Computed values

We ran rev-vdW-DF2 on cleavage of hydrogen from surface-bound CH3CCH3, with CH3CCH2 and H both staying adsorbed, on NiAl(100) terminated by aluminum and found that its C-H distance in the transition state (breaking bond) is 1.77 Å, its magnitude of the transition state's imaginary frequency (rigid slab) is 684 cm-1, its net Bader charge on the adsorbate in the transition state is -1.58 e and its zero-point correction to the forward barrier is -0.16 eV.

When the reaction Ti(C6H6)2* → Ti(cyclo[CCHCHCHCHCH])(C6H6)* + H* on Si/Ti-terminated C54-TiSi2(131) (axes a < b < c) is calculated with rev-vdW-DF2 (remark: the barrier may be too low, as DFT didn't follow the whole path), the C-H distance in the transition state (breaking bond) is 1.69 Å, the magnitude of the transition state's imaginary frequency (rigid slab) is 494 cm-1, the net Bader charge on the adsorbate in the transition state is -0.55 e and the zero-point correction to the forward barrier is -0.15 eV.

We ran rev-vdW-DF2 on the reaction cyclo[C(CHCH)CH(O)CHCHCH]* → cyclo[C(CHC)CH(O)CHCHCH]* + H* on Rh(100) and found that its C-H distance in the transition state (breaking bond) is 1.53 Å, its magnitude of the transition state's imaginary frequency (rigid slab) is 724 cm-1, its net Bader charge on the adsorbate in the transition state is -0.89 e and its zero-point correction to the forward barrier is -0.17 eV.

When Ir(COD)(Cp)(ads) → Ir(cyclo[CH2CH2CHCHCH2CHCHCH])(Cp)(ads) + H(ads) on Ir(100) (cod: 1,5-cyclooctadiene) is calculated with rev-vdW-DF2, the C-H distance in the transition state (breaking bond) is 1.42 Å, the magnitude of the transition state's imaginary frequency (rigid slab) is 746 cm-1, the net Bader charge on the adsorbate in the transition state is 0.44 e and the zero-point correction to the forward barrier is -0.15 eV.

We ran rev-vdW-DF2 on the reaction CH3* → CH2* + H* on Al/Cu-terminated η2-CuAl(001) (axes b < c < a) and found that its C-H distance in the transition state (breaking bond) is 1.62 Å, its magnitude of the transition state's imaginary frequency (rigid slab) is 1244 cm-1, its net Bader charge on the adsorbate in the transition state is -1.24 e and its zero-point correction to the forward barrier is -0.17 eV.

We ran rev-vdW-DF2 on the reaction CH3CCH* → CH3CC* + H* on W(110) and found that its C-H distance in the transition state (breaking bond) is 1.67 Å, its magnitude of the transition state's imaginary frequency (rigid slab) is 1047 cm-1, its net Bader charge on the adsorbate in the transition state is -1.37 e and its zero-point correction to the forward barrier is -0.16 eV.

When the reaction Ni(CH2CHCH2)(Cp)* → Ni(cyclo[CCHCHCHCH])(CH2CHCH2)* + H* on Ni-terminated δ-Ni2Si(100) (axes b < a < c) precovered with 22.9 Ni per nm² (1.05 nm² cell) is calculated with rev-vdW-DF2 (remark: the program warned about an electronic state), the C-H distance in the transition state (breaking bond) is 1.65 Å, the magnitude of the transition state's imaginary frequency (rigid slab) is 906 cm-1, the net Bader charge on the adsorbate in the transition state is -0.67 e and the zero-point correction to the forward barrier is -0.11 eV.

We ran rev-vdW-DF2 on the reaction MoO2(acac)2* → MoO2(CH3C(O)CC(CH3)O)(acac)* + H* on Mo(110) precovered with 4.6 H per nm² (1.75 nm² cell, acac: acetylacetonate) and found that its C-H distance in the transition state (breaking bond) is 1.57 Å, its magnitude of the transition state's imaginary frequency (rigid slab) is 1131 cm-1, its net Bader charge on the adsorbate in the transition state is -2.79 e and its zero-point correction to the forward barrier is -0.16 eV.

We ran rev-vdW-DF2 on the reaction HCN* → CN* + H* on Si-terminated HfSi(210) (axes b < c < a) and found that its C-H distance in the transition state (breaking bond) is 1.44 Å, its magnitude of the transition state's imaginary frequency (rigid slab) is 846 cm-1, its net Bader charge on the adsorbate in the transition state is -1.15 e and its zero-point correction to the forward barrier is -0.14 eV.

When the elementary step *CH3CHCH2 → *CH3CHCH + *H over Sc/Si-terminated ScSi(010) (lattice parameters ordered c < a < b) is calculated with rev-vdW-DF2, the C-H distance in the transition state (breaking bond) is 1.86 Å, the magnitude of the transition state's imaginary frequency (rigid slab) is 698 cm-1, the net Bader charge on the adsorbate in the transition state is -1.17 e and the zero-point correction to the forward barrier is -0.15 eV.

When cleavage of hydrogen from surface-bound CHCHCHCHC, with CCHCHCHC and H both staying adsorbed, on Mo5Si3(110) terminated by silicon is calculated with rev-vdW-DF2, the C-H distance in the transition state (breaking bond) is 1.66 Å, the magnitude of the transition state's imaginary frequency (rigid slab) is 828 cm-1, the net Bader charge on the adsorbate in the transition state is -2.21 e and the zero-point correction to the forward barrier is -0.14 eV.